Calculated properties

According to r²SCAN, a neutral vacancy on the Si sublattice (V_Si) in ordered Pt2Ge0.5Si0.5 (C2/m) (24-atom cell, chemical potentials of the pure elements) has an E_f of 3.10 eV.
At the r²SCAN level, a neutral Ta antisite on the Al site (Ta_Al) (site 1 of 6) in ordered TiTa0.5Nb0.5Al6 (Pmmm) (32-atom cell, chemical potentials of the pure elements) shows an E_f of 0.86 eV.